Calculated properties

compound; space group; theory; calculated smallest direct gap [eV]
tetragonal HZO (HfZrO4); I4_1/a; HSE06@PBE; 6.347
monoclinic cesium bisulfate; -; HSE06@PBE; 7.197